bixbyite In2O3 (Ia-3), Mg on In's site next to Mo on In's site, charge +1, spin 1/2, on the In site with 6 O at a mean 2.18 Å and the In site with 6 O at a mean 2.19 Å, about C1 symmetry, nucleus: In with 6 O at 2.12 to 2.27 Å, 3.4 Å from the atom with the most spin by DD-PBE0 on HSE06 geometries → ¹¹⁵In nuclear quadrupole coupling constant 123 MHz, Voronoi spin population of the atom 0.010 electrons